formula  symmetry  case  functional  remark  result
La2O2Te  I4/mmm  electrons  HSE06 with spin–orbit coupling  -  peak relaxation-time-normalized power factor at 300 K 19 ×10¹⁰ W/(m K² s); peak relaxation-time-normalized power factor at 600 K 40 ×10¹⁰ W/(m K² s); peak relaxation-time-normalized power factor at 900 K 58 ×10¹⁰ W/(m K² s)
tetragonal ordered SrSe0.25S0.75  P4/mmm  n-type conduction  HSE06 with spin–orbit coupling  -  peak relaxation-time-normalized power factor at 300 K 10 ×10¹⁰ W/(m K² s); peak relaxation-time-normalized power factor at 600 K 28 ×10¹⁰ W/(m K² s); peak relaxation-time-normalized power factor at 900 K 49 ×10¹⁰ W/(m K² s)
SrCaTeSe  R3m  holes  r²SCAN with spin–orbit coupling  -  peak relaxation-time-normalized power factor at 300 K 3.6 ×10¹⁰ W/(m K² s); peak relaxation-time-normalized power factor at 600 K 12 ×10¹⁰ W/(m K² s); peak relaxation-time-normalized power factor at 900 K 21 ×10¹⁰ W/(m K² s)
KAgF4  I4/mcm  electrons  r²SCAN with spin–orbit coupling  The electrons are so heavy that they may hop rather than move in bands, which the calculation assumes  peak relaxation-time-normalized power factor at 300 K 10 ×10¹⁰ W/(m K² s); peak relaxation-time-normalized power factor at 600 K 8.8 ×10¹⁰ W/(m K² s); peak relaxation-time-normalized power factor at 900 K 6.7 ×10¹⁰ W/(m K² s)
RhSiTe  P21/c  electrons  r²SCAN with spin–orbit coupling  The undoped crystal's own electrons and holes change the coefficient by 10 μV/K or more up to 10¹⁸ per cm³ at 600 K and up to 10¹⁹ at 900 K, and the second set's often at heavier doping and lower temperature too. Those values, of which some even have their sign reversed, hang on the gap, and on giving electrons and holes the same relaxation time. r2SCAN usually makes a gap too narrow. HSE06 gives these bands a gap of 0.95 eV  peak relaxation-time-normalized power factor at 300 K with S at least 100 μV K⁻¹ in absolute value 16 ×10¹⁰ W/(m K² s)
trigonal Zn2CaP2  P-3m1  valence-band holes  r²SCAN with spin–orbit coupling  The undoped crystal's own electrons and holes change the coefficient by 10 μV/K or more up to 10¹⁸ per cm³ at 900 K, and the second set's often at heavier doping and lower temperature too. Those values hang on the gap, and on giving electrons and holes the same relaxation time. r2SCAN usually makes a gap too narrow. HSE06 gives these bands a gap of 1.51 eV  peak relaxation-time-normalized power factor at 300 K 7.9 ×10¹⁰ W/(m K² s); peak relaxation-time-normalized power factor at 600 K 25 ×10¹⁰ W/(m K² s); peak relaxation-time-normalized power factor at 900 K 46 ×10¹⁰ W/(m K² s)
GaH2(BH4)  C2/c  electrons  r²SCAN with spin–orbit coupling  -  peak relaxation-time-normalized power factor at 300 K 9.6 ×10¹⁰ W/(m K² s); peak relaxation-time-normalized power factor at 600 K 23 ×10¹⁰ W/(m K² s); peak relaxation-time-normalized power factor at 900 K 29 ×10¹⁰ W/(m K² s)
triclinic RbAuS2O8  P-1  valence-band holes  HSE06 with spin–orbit coupling  -  peak relaxation-time-normalized power factor at 300 K 7.0 ×10¹⁰ W/(m K² s); peak relaxation-time-normalized power factor at 600 K 12 ×10¹⁰ W/(m K² s); peak relaxation-time-normalized power factor at 900 K 14 ×10¹⁰ W/(m K² s)
tetragonal SnZnMgSe4  I-4  n-type conduction  r²SCAN with spin–orbit coupling  -  peak relaxation-time-normalized power factor at 300 K with S at least 100 μV K⁻¹ in absolute value 1.8 ×10¹⁰ W/(m K² s); peak relaxation-time-normalized power factor at 600 K with S at least 100 μV K⁻¹ in absolute value 5.2 ×10¹⁰ W/(m K² s); peak relaxation-time-normalized power factor at 900 K with S at least 100 μV K⁻¹ in absolute value 24 ×10¹⁰ W/(m K² s)
thortveitite-type In2Ge2O7  -  n-type conduction  r²SCAN with spin–orbit coupling  -  peak relaxation-time-normalized power factor at 300 K 2.1 ×10¹⁰ W/(m K² s); peak relaxation-time-normalized power factor at 600 K 5.9 ×10¹⁰ W/(m K² s); peak relaxation-time-normalized power factor at 900 K 11 ×10¹⁰ W/(m K² s)
tetragonal MoMgSr2O6  I4/m  valence-band holes  HSE06 with spin–orbit coupling  -  peak relaxation-time-normalized power factor at 300 K 29 ×10¹⁰ W/(m K² s); peak relaxation-time-normalized power factor at 600 K 55 ×10¹⁰ W/(m K² s); peak relaxation-time-normalized power factor at 900 K 66 ×10¹⁰ W/(m K² s)
In2TeS2  I41md  electrons  r²SCAN with spin–orbit coupling  -  peak relaxation-time-normalized power factor at 300 K 2.0 ×10¹⁰ W/(m K² s); peak relaxation-time-normalized power factor at 600 K 8.3 ×10¹⁰ W/(m K² s); peak relaxation-time-normalized power factor at 900 K 16 ×10¹⁰ W/(m K² s)
orthorhombic HfZnSr2S5  Cmc21  n-type conduction  HSE06 with spin–orbit coupling  -  peak relaxation-time-normalized power factor at 300 K 6.9 ×10¹⁰ W/(m K² s); peak relaxation-time-normalized power factor at 600 K 15 ×10¹⁰ W/(m K² s); peak relaxation-time-normalized power factor at 900 K 23 ×10¹⁰ W/(m K² s)
CsLiN2H4S2O6  P-1  holes  HSE06 with spin–orbit coupling  The holes are so heavy that they may hop rather than move in bands, which the calculation assumes  peak relaxation-time-normalized power factor at 300 K 5.0 ×10¹⁰ W/(m K² s); peak relaxation-time-normalized power factor at 600 K 5.9 ×10¹⁰ W/(m K² s); peak relaxation-time-normalized power factor at 900 K 5.8 ×10¹⁰ W/(m K² s)
monoclinic Ag2SiF6  C2/m  n-type conduction  HSE06 with spin–orbit coupling  -  peak relaxation-time-normalized power factor at 300 K 3.1 ×10¹⁰ W/(m K² s); peak relaxation-time-normalized power factor at 600 K 8.8 ×10¹⁰ W/(m K² s); peak relaxation-time-normalized power factor at 900 K 16 ×10¹⁰ W/(m K² s)
orthorhombic Na3POS3  Cmc21  valence-band holes  HSE06 with spin–orbit coupling  The holes are so heavy that they may hop rather than move in bands, which the calculation assumes  peak relaxation-time-normalized power factor at 300 K 7.1 ×10¹⁰ W/(m K² s); peak relaxation-time-normalized power factor at 600 K 9.1 ×10¹⁰ W/(m K² s); peak relaxation-time-normalized power factor at 900 K 9.5 ×10¹⁰ W/(m K² s)
weberite-type AlZnNa2F7  -  valence-band holes  HSE06 with spin–orbit coupling  -  peak relaxation-time-normalized power factor at 300 K 9.4 ×10¹⁰ W/(m K² s); peak relaxation-time-normalized power factor at 600 K 17 ×10¹⁰ W/(m K² s); peak relaxation-time-normalized power factor at 900 K 19 ×10¹⁰ W/(m K² s)
orthorhombic NbAu3Te2Se2  Cmm2  n-type conduction  HSE06 with spin–orbit coupling  -  peak relaxation-time-normalized power factor at 300 K 13 ×10¹⁰ W/(m K² s); peak relaxation-time-normalized power factor at 600 K 25 ×10¹⁰ W/(m K² s); peak relaxation-time-normalized power factor at 900 K 29 ×10¹⁰ W/(m K² s)
hexagonal Al3YC3  P63/mmc  n-type conduction  r²SCAN with spin–orbit coupling  The undoped crystal's own electrons and holes change the coefficient by 10 μV/K or more up to 10¹⁸ per cm³ at 300 K, up to 10¹⁹ at 600 K and up to 10²⁰ at 900 K, and the second set's often at heavier doping and lower temperature too. Those values hang on the gap, and on giving electrons and holes the same relaxation time. r2SCAN usually makes a gap too narrow. HSE06 gives these bands a gap of 0.60 eV  peak relaxation-time-normalized power factor at 300 K 10 ×10¹⁰ W/(m K² s); peak relaxation-time-normalized power factor at 600 K 30 ×10¹⁰ W/(m K² s); peak relaxation-time-normalized power factor at 900 K 54 ×10¹⁰ W/(m K² s)
rhombohedral Th3N4  R-3m  valence-band holes  r²SCAN with spin–orbit coupling  -  peak relaxation-time-normalized power factor at 300 K 13 ×10¹⁰ W/(m K² s); peak relaxation-time-normalized power factor at 600 K 26 ×10¹⁰ W/(m K² s); peak relaxation-time-normalized power factor at 900 K 37 ×10¹⁰ W/(m K² s)
monoclinic ZrCu2Se3  C2/m  n-type conduction  HSE06 with spin–orbit coupling  -  peak relaxation-time-normalized power factor at 300 K 6.5 ×10¹⁰ W/(m K² s); peak relaxation-time-normalized power factor at 600 K 17 ×10¹⁰ W/(m K² s); peak relaxation-time-normalized power factor at 900 K 24 ×10¹⁰ W/(m K² s)
tetragonal Ca4Sb2Te  I-42d  valence-band holes  HSE06 with spin–orbit coupling  -  peak relaxation-time-normalized power factor at 300 K with S at least 100 μV K⁻¹ in absolute value 3.3 ×10¹⁰ W/(m K² s)
monoclinic CaSr5O6  C2/m  n-type conduction  r²SCAN with spin–orbit coupling  -  peak relaxation-time-normalized power factor at 300 K 11 ×10¹⁰ W/(m K² s); peak relaxation-time-normalized power factor at 600 K 30 ×10¹⁰ W/(m K² s); peak relaxation-time-normalized power factor at 900 K 51 ×10¹⁰ W/(m K² s)
orthorhombic AlY3O6  Cmc21  valence-band holes  HSE06 with spin–orbit coupling  -  peak relaxation-time-normalized power factor at 300 K 12 ×10¹⁰ W/(m K² s); peak relaxation-time-normalized power factor at 600 K 20 ×10¹⁰ W/(m K² s); peak relaxation-time-normalized power factor at 900 K 26 ×10¹⁰ W/(m K² s)
PrPt3B  P4mm  electrons  HSE06 hybrid DFT  -  peak relaxation-time-normalized power factor at 300 K 0.086 ×10¹⁰ W/(m K² s); peak relaxation-time-normalized power factor at 600 K 0.40 ×10¹⁰ W/(m K² s); peak relaxation-time-normalized power factor at 900 K 0.69 ×10¹⁰ W/(m K² s)
monoclinic RhCaF5  C2/c  valence-band holes  HSE06 with spin–orbit coupling  The holes are so heavy that they may hop rather than move in bands, which the calculation assumes  peak relaxation-time-normalized power factor at 300 K 10 ×10¹⁰ W/(m K² s); peak relaxation-time-normalized power factor at 600 K 9.3 ×10¹⁰ W/(m K² s); peak relaxation-time-normalized power factor at 900 K 8.7 ×10¹⁰ W/(m K² s)
1:2 ordered perovskite Ta2ZnBa3O9  -  n-type conduction  r²SCAN with spin–orbit coupling  -  peak relaxation-time-normalized power factor at 300 K 11 ×10¹⁰ W/(m K² s); peak relaxation-time-normalized power factor at 600 K 30 ×10¹⁰ W/(m K² s); peak relaxation-time-normalized power factor at 900 K 47 ×10¹⁰ W/(m K² s)
tetragonal Cd2GeSiAs4  I-4  valence-band holes  r²SCAN with spin–orbit coupling  The undoped crystal's own electrons and holes change the coefficient by 10 μV/K or more up to 10¹⁸ per cm³ at 900 K, and the second set's often at heavier doping and lower temperature too. Those values hang on the gap, and on giving electrons and holes the same relaxation time. r2SCAN usually makes a gap too narrow. HSE06 gives these bands a gap of 1.01 eV  peak relaxation-time-normalized power factor at 300 K with S at least 100 μV K⁻¹ in absolute value 7.0 ×10¹⁰ W/(m K² s); peak relaxation-time-normalized power factor at 600 K with S at least 100 μV K⁻¹ in absolute value 30 ×10¹⁰ W/(m K² s)
monoclinic Li5SbO5  C2/m  valence-band holes  r²SCAN with spin–orbit coupling  -  peak relaxation-time-normalized power factor at 300 K 37 ×10¹⁰ W/(m K² s); peak relaxation-time-normalized power factor at 600 K 59 ×10¹⁰ W/(m K² s); peak relaxation-time-normalized power factor at 900 K 66 ×10¹⁰ W/(m K² s)
AlLuO3 perovskite  -  valence-band holes  r²SCAN with spin–orbit coupling  The holes are so heavy that they may hop rather than move in bands, which the calculation assumes  peak relaxation-time-normalized power factor at 300 K 13 ×10¹⁰ W/(m K² s); peak relaxation-time-normalized power factor at 600 K 14 ×10¹⁰ W/(m K² s); peak relaxation-time-normalized power factor at 900 K 13 ×10¹⁰ W/(m K² s)
Hf2Pt2InSb  I-42d  electrons  HSE06 with spin–orbit coupling  -  peak relaxation-time-normalized power factor at 300 K 13 ×10¹⁰ W/(m K² s); peak relaxation-time-normalized power factor at 600 K 32 ×10¹⁰ W/(m K² s); peak relaxation-time-normalized power factor at 900 K 51 ×10¹⁰ W/(m K² s)
orthorhombic SnCu2SeS2  Cmc21  n-type conduction  HSE06 with spin–orbit coupling  -  peak relaxation-time-normalized power factor at 300 K 4.9 ×10¹⁰ W/(m K² s); peak relaxation-time-normalized power factor at 600 K 17 ×10¹⁰ W/(m K² s); peak relaxation-time-normalized power factor at 900 K 28 ×10¹⁰ W/(m K² s)